DFT results

When a neutral Cd monovacancy (site 3 of 3) in Cd3HgZn2Te6 (space group P3m1, #156) (36-atom host supercell) is calculated with r²SCAN, the computed E_gap (HOMO-LUMO) is 0.000 eV.

We ran optB88-vdW on a neutral Mo monovacancy (site 2 of 4) in ordered MoS0.25Te1.75 (space group P1, #1) (24-atom host supercell) and found that its computed E_gap (HOMO-LUMO) is 0.000 eV.